Simulation summary

| formula | symmetry | system | theory | remark | result | experiment |
|---|---|---|---|---|---|---|
| tetragonal PbTiO3 | - | -1.2% biaxial strain in the (110) plane | hybrid DFT (HSE06) | - | calculated band gap 3.2 eV | - |
| LaO | Fm-3m | - | DFT-PBEsol | - | mean Fermi speed 7.187 10⁵ m/s | - |
| In3AlAs4 | Cm | -1% biaxial strain in the (001) plane | DFT-PBEsol | - | largest In–ligand distance in the first coordination shell 2.652 Å; (001) out-of-plane strain 0.927 % | - |
| BAl3N4 | Cm | - | DFT (r2SCAN) | - | hole conductivity effective mass (directional harmonic mean) 0.815 m0 | - |
| ZrTi3O8 | P-4m2 | at 16 GPa | GFN1-xTB (tight binding) | - | V/N 10 Å³ per atom | - |
| BaSc2SnO6 | R32 | - | DFT (LDA) | - | calculated band gap 1.2 eV | - |
| WSnS3Se | P3m1 | +2% biaxial strain in the (0001) plane | PBE+D3(BJ) | - | (0001) out-of-plane strain -2.255 % | - |
| BiSbS3 | C2 | +1.2% biaxial strain in the (100) plane | DFT-PBE | - | hole conductivity effective mass (directional harmonic mean) 1.104 m0; strain energy Es 0.726 meV/atom; mean in-plane stress σ∥ (positive = tensile) 0.436 GPa | - |
| wurtzite InN | - | +1.5% biaxial strain in the (0001) plane, other dimensions held | PBE+D3 | - | frequency of the lowest Γ-point optical mode (negative values denote imaginary frequencies) 84.33 cm^-1 | - |
| NaLaZr2O6 | Amm2 | - | SevenNet-0 (machine-learned potential) | - | frequency of the lowest Γ-point optical mode (negative values denote imaginary frequencies) -61.60 cm^-1 | - |
| NdPd2As2 | I4/mmm | - | DFT-PBEsol | - | DOS within ~0.2 eV of EF 3.490 states/eV per atom; spin polarization near the Fermi level 89.23 %; largest local magnetic moment (spin contribution) 3.337 μB | - |
| CaMgH4 | P2_1/m | -0.75% biaxial strain in the (010) plane | DFT-PBE | - | frequency of the lowest Γ-point optical mode (negative values denote imaginary frequencies) 108.1 cm^-1 | - |
| MgZn3O4 | P3m1 | -1% biaxial strain in the (0001) plane | DFT-PBE | - | (0001) out-of-plane strain 0.950 % | - |
| hexagonal-diamond Ge | P6_3/mmc | +3% uniaxial strain along [11-20], other dimensions held | rev-vdW-DF2 | - | calculated band gap 0.0 eV | - |
| B1 NaH | - | - | DFT-PBEsol | - | mass density 1.449 g/cm3; mean distance to the closest neighbouring atom 2.396 Å; unit-cell parameter a 4.792 Å; ⟨d⟩ from the Na site to its 6 NNs 2.396 Å | density 1.36 g/cm³ (rock-salt), a = 4.88 Å (rock salt, X-ray diffraction) |
| BiSbSTe2 | - | two-dimensional structure | HSE06@PBE | - | calculated min. direct gap 1.528 eV | - |
| Ge3Si | P-4m2 | +4.5% shear strain between [100] and [001] | Tersoff (force field) | - | strain energy Es 9.402 meV/atom; τ 3.039 GPa | - |
| CdHgI4 | P-4m2 | - | PET-MAD-S 1.6+D3(BJ) (machine-learned potential) | - | compression modulus 14 GPa | - |
| TiMoS3 | P21/m | -1.5% biaxial strain in the (001) plane | GFN1-xTB (tight binding) | doubtful: it relaxed to a cell whose proportions differ from the given one's by over 8% | V/N 18 Å³ per atom | - |
| Y2CoAl8 | P4/mmm | at 5 GPa | rSCAN | - | DOS within ~0.4 eV of EF 0.287 states/eV per atom | - |
| PtMoSe3Te | P3m1 | - | PBE+D3(BJ) | - | mass density 8.645 g/cm3; mean distance to the closest neighbouring atom 2.574 Å; unit-cell parameter a 3.388 Å; lattice constant c 12.67 Å; ⟨d⟩ from the Pt site to its 6 NNs 2.634 Å | - |
| PtCoSi | F-43m | - | DFT (r2SCAN) | - | DOS within ~0.2 eV of EF 0.435 states/eV per atom; mean Fermi speed 6.667 10⁵ m/s | - |
| SnAu3 | I4/mmm | - | DFT-PBEsol | - | compression modulus 128 GPa | - |
| AlB2N3 | Cm | - | DFT-PBE | - | frequency of the lowest Γ-point optical mode (negative values denote imaginary frequencies) 158.0 cm^-1; ⟨ε∞⟩ 4.822 | - |